Calculated properties

1. orthorhombic WVO<sub>4</sub> (010) surface (space group Cmmm, orthorhombic), 6.7 Å slab: LDA density of states within about 0.2 eV of the Fermi level 0.616 states/eV per atom
2. herzenbergite (tin monosulfide), 2D sheet, 2-layer stack: rVV10 ionization energy 4.72 eV; vs experimental value: SnS (Pnma): ionisation energy = 4.71 eV (single crystal, 300 K, XPS)
3. rhombohedral CdMnSSe (11-20) surface (space group R3m, rhombohedral), 7.6 Å slab: PBEsol (remark: not the ground state) mean distance to the nearest neighbour 2.469 Å, distance between the film's outermost nuclei 6.103 Å, shortest distance between two atoms 2.382 Å
4. orthorhombic TiNbSi<sub>4</sub> (space group Amm2, orthorhombic): PET-MAD-S 1.6 (machine-learned potential) volume 14.4 Å³/atom
5. rocksalt strontium telluride (001) surface (space group Fm-3m, cubic), 13.4 Å slab: MACE-MPA-0+D3(BJ) (machine-learned potential) surface energy 0.48 J/m2
6. cubic Mn<sub>2</sub>Co<sub>21</sub>B<sub>6</sub> (space group Fm-3m, cubic), neutral Co-site vacancy (V<sub>Co</sub>) (12-fold site), 29-atom supercell: PBE mean outward shift of the defect site's first shell of neighbours -0.009 Å, largest shift of a host atom 0.009 Å
7. trigonal InGa<sub>3</sub>Al<sub>2</sub>N<sub>6</sub> (space group P3m1, trigonal), Cd-for-Al substitution (Cd<sub>Al</sub>) (site 2 of 2), 1 out of 6: PBE (remark: doubtful: the moment doesn't fit the electron count, so bands are partly filled on this k-mesh) net spin moment of the cell 0.738 μB, largest spin moment on one atom 0.231 μB
8. tetragonal MgZnO<sub>2</sub> (space group P4/mmm, tetragonal): PW91 volume 9.8 Å³/atom
9. YInN2 (space group P4/mmm), neutral N vacancy (next to 4 In and 2 Y), 32-atom cell: PBEsol mean outward shift of the defect site's first shell of neighbours 0.048 Å, largest shift of a host atom 0.084 Å
10. TiCoNiAl (space group P4mm), (110) surface, 4.1 Å film: PBE density of states within about 0.2 eV of the Fermi level 0.800 states/eV per atom
11. monoclinic AuLiTe<sub>4</sub> (010) surface (space group P2/c, monoclinic), 4.4 Å slab: PBEsol surface energy 0.24 J/m2
12. orthorhombic PbSnS<sub>2</sub> (space group Amm2, orthorhombic), 2D sheet, 3-layer stack: r2SCAN+rVV10 (remark: doubtful) ionization energy 2.81 eV
13. Hf2NbN3 (space group Immm), (001) surface, 4.7 Å film: PBE (remark: doubtful: it includes the strain energy of another functional's geometry) surface energy 2.77 J/m2
14. Pd12InPb3 (space group Im-3m): PBEsol (remark: doubtful: it includes the strain energy of another functional's geometry) energy of mixing from Pd3In and Pd3Pb in the Pm-3m structure 1.896 meV/atom
15. hexagonal indium monotelluride (space group P-6m2, hexagonal), 2D sheet, 2-layer stack: r2SCAN+D3(BJ) (remark: doubtful) mean electron effective mass 0.33 m_e
16. trigonal LiCrAsBr (space group P3m1, trigonal), neutral Cr-site vacancy (V<sub>Cr</sub>), 36-atom supercell: PBE mean outward shift of the defect site's first shell of neighbours 0.020 Å, largest shift of a host atom 0.156 Å
17. Mg2C2O3Se3 (space group C2), P substituting for O (3-fold site), 1 in 9: LDA net spin moment of the cell 1 μB, largest spin moment on one atom 0.541 μB
18. monoclinic Y<sub>3</sub>InO<sub>6</sub> (space group Pc, monoclinic): r2SCAN+D3(BJ) mean electron effective mass 0.46 m_e
19. TiSn<sub>3</sub>S<sub>7</sub>Se, neutral Sn-site vacancy (V<sub>Sn</sub>) (next to 5 S and 1 Se) in a sheet, 36-atom supercell: revPBE (remark: doubtful) ionization energy 5.80 eV
20. GaAl2N3 (space group P3m1), S substituting for N (site 5 of 6), 1 in 24: LDA (remark: doubtful: it includes the strain energy of another functional's geometry) substitution energy 4.13 eV
21. MoNi, (101)-cut slab, film thickness ~11 Å, {111}-oriented with respect to the parent cubic axes: PBE density of states within about 0.2 eV of the Fermi level 1.002 states/eV per atom
22. Hf5Zr (space group P-6m2): PBE density of states within about 0.4 eV of the Fermi level 0.877 states/eV per atom
23. monoclinic ScIn<sub>2</sub>Al<sub>3</sub>N<sub>6</sub> (space group Cm, monoclinic): PBE mean electron effective mass 0.24 m_e
24. In2Al2AsSb3 (space group Pmm2), Ti substituting for In (next to 2 As and 2 Sb), 1 in 8: LDA (remark: doubtful: it includes the strain energy of another functional's geometry) substitution energy 0.84 eV
25. CdZnS2 (space group P3m1), Au substituting for Cd (site 1 of 2), 12.5% Au: PBEsol (remark: doubtful: the moment doesn't fit the electron count, so bands are partly filled on this k-mesh) net spin moment of the cell 0.558 μB, largest spin moment on one atom 0.134 μB
26. orthorhombic HfZrSi<sub>4</sub> (010) surface (space group Amm2, orthorhombic), 3.7 Å slab: PET-OMAD-S (machine-learned potential) surface energy 2.03 J/m2
27. zinc selenide: HSE06@PBE theoretical widest gap near the Fermi level 2.386 eV, theoretical gap between filled and empty levels 2.386 eV; vs experimental value: band gap = 2.67 eV (300 K, direct)
28. orthorhombic Ga<sub>2</sub>Al<sub>2</sub>As<sub>3</sub>Sb (space group Pmm2, orthorhombic), Te-for-Sb substitution (Te<sub>Sb</sub>), 1 out of 4: revPBE (remark: doubtful: it includes the strain energy of another functional's geometry) substitution energy 0.24 eV
29. trigonal CdZn<sub>5</sub>S<sub>3</sub>Se<sub>3</sub> (space group P3m1, trigonal), Ga-for-Zn substitution (Ga<sub>Zn</sub>) (site 3 of 5), 5% Ga doping: LDA (remark: doubtful: the moment doesn't fit the electron count, so bands are partly filled on this k-mesh) net spin moment of the cell 0.555 μB, largest spin moment on one atom 0.111 μB
30. monoclinic Y<sub>2</sub>GeSiO<sub>7</sub> (space group Cm, monoclinic), neutral Y-site vacancy (V<sub>Y</sub>), 33-atom host supercell, chemical potentials taken from the elemental phases: MACE-MPA-0+D3(BJ) (machine-learned potential) formation energy 14.49 eV
31. orthorhombic PAsO<sub>4</sub> (space group Pnma, orthorhombic): GLLB-SC theoretical band gap 7.71 eV
32. tetragonal LiAgGa<sub>2</sub>Te<sub>4</sub> (space group I-4, tetragonal): r²SCAN volume 30.2 Å³/atom